MoN (space group No. 62), Au diffusing by the vacancy mechanism, substituting for Mo, with an Mo vacancy partner, cell setting b < c < a by r²SCAN (remark: not checked against measurements; the perfect host can distort, which makes this less sure; a structure wasn't relaxed in its final electronic state; activation energies built on it missed their lab check) => E$_{m}$ along [010] 3.33 eV, in-plane (001) migration barrier, upper bound 3.57 eV, upper-bound activation energy for migration in three dimensions 3.74 eV, energy of the highest solute–vacancy exchange transition state above the lowest-energy solute–vacancy pair 3.33 eV
diffusion of the pair of substitutional Sn and a vacancy on Si sites along the (110) twin boundary in MnP-type NiSi by RPBE (remark: not checked against measurements) => E$_{m}$ along [001] 1.88 eV, E$_{m}$ along [1$\bar{1}$0] 1.88 eV, lowest-direction migration energy relative to bulk 0.53 eV, migration barrier in the easiest direction minus the bulk's, plus the segregation energy -0.45 eV
Mo$_{2}$C (space group No. 60), Ir hopping between interstitial positions, cell edges ordered a < c < b by optB86b-vdW on r2SCAN geometries (remark: not checked against measurements; a lower, disordered structure isn't counted) => E$_{m}$ along [001] 0.72 eV, migration energy for three-dimensional diffusion 1.59 eV, highest saddle-point energy along the Ir diffusion path relative to bulk Ir 6.19 eV
diffusion of the pair of substitutional Si and a vacancy on Hf sites along the (100) twin boundary in monoclinic HfO2, Q = -4 by r²SCAN (remark: this method missed its lab check; no finite-size charge correction) => E$_{m}$ along [010] 4.17 eV, E$_{m}$ along [001] 4.01 eV, lowest-direction migration energy relative to bulk -0.21 eV